{"formula": "tetragonal yttrium disilicide (001)/calcium sulfide (100) interface", "xc": "r²SCAN+rVV10 with HSE06 band edges", "remark": "this method failed a lab check: a barrier's change between two metals on one substrate", "Schottky barrier height for electrons [eV]": 0.799, "Schottky barrier height for holes [eV]": 2.60}
{"formula": "silver (100)/tin dioxide (110) interface", "experiment": "Ag on SnO2: Schottky barrier for electrons = 0.65 eV (298 K, photoresponse)", "xc": "r²SCAN+rVV10 with HSE06 band edges", "remark": "this method failed a lab check: a barrier's change between two metals on one substrate", "Schottky barrier height for electrons [eV]": -0.230, "Schottky barrier height for holes [eV]": 3.08}
{"formula": "P-6m2 TaN(10-10) on Fm-3m Cs2SnCl6(100)", "xc": "r²SCAN+rVV10 with HSE06 band edges", "remark": "this method failed a lab check: a barrier's change between two metals on one substrate", "Schottky barrier height for electrons [eV]": 2.64, "Schottky barrier height for holes [eV]": 1.28}
{"formula": "titanium (10-10)/beryllium silicon nitride (100) interface", "xc": "r²SCAN+rVV10 with HSE06 band edges", "remark": "this method failed a lab check: a barrier's change between two metals on one substrate", "Schottky barrier height for electrons [eV]": 2.20, "Schottky barrier height for holes [eV]": 4.30}
{"formula": "hafnium tritelluride (001)/BaB₂Se₆ (001) interface", "xc": "r²SCAN+rVV10 with HSE06 band edges", "remark": "this method failed a lab check: a barrier's change between two metals on one substrate", "Schottky barrier height for electrons [eV]": 1.69, "Schottky barrier height for holes [eV]": 0.899}
{"formula": "I4/mcm CuAl2(211) on Fm-3m LaN(100)", "xc": "r²SCAN+rVV10 with HSE06 band edges", "remark": "this method failed a lab check: a barrier's change between two metals on one substrate", "Schottky barrier height for electrons [eV]": -0.436, "Schottky barrier height for holes [eV]": 1.08}
{"formula": "zinc (0001)–monolayer tin disulfide interface", "xc": "r²SCAN+rVV10 with HSE06 band edges", "remark": "this method failed a lab check: a barrier's change between two contacts, against spectra", "Schottky barrier height for electrons [eV]": 0.139, "Schottky barrier height for holes [eV]": 2.32}
{"formula": "silver/Cd₂SeTe (110) interface", "xc": "r²SCAN with HSE06 band edges", "remark": "this method failed a lab check: a barrier's change between two contacts on one III–V crystal; this method failed a lab check: a barrier's change between two nitrides or other such compounds on Si or Ge", "Schottky barrier height for electrons [eV]": 0.0871, "Schottky barrier height for holes [eV]": 1.01}
{"formula": "cobalt monosilicide (100)/calcium hydride bromide (001) interface", "xc": "r²SCAN+rVV10 with HSE06 band edges", "remark": "this method failed a lab check: a barrier's change between two metals on one substrate", "Schottky barrier height for electrons [eV]": 1.76, "Schottky barrier height for holes [eV]": 3.39}
{"formula": "indium (101)–monolayer zirconium diselenide interface", "xc": "r²SCAN+rVV10 with HSE06 band edges", "remark": "this method failed a lab check: a barrier's change between two contacts, against spectra", "Schottky barrier height for electrons [eV]": 0.204, "Schottky barrier height for holes [eV]": 0.838}
{"formula": "vanadium disulfide–monolayer molybdenum diselenide interface", "xc": "r²SCAN+rVV10 with HSE06 band edges", "remark": "this method failed a lab check: a barrier's change between two contacts, against spectra", "Schottky barrier height for electrons [eV]": 1.48, "Schottky barrier height for holes [eV]": 0.327}
{"formula": "copper (100)/Ba₂NF (10-14) interface", "xc": "r²SCAN+rVV10 with HSE06 band edges", "remark": "this method failed a lab check: a barrier's change between two metals on one substrate", "Schottky barrier height for electrons [eV]": 0.809, "Schottky barrier height for holes [eV]": 1.03}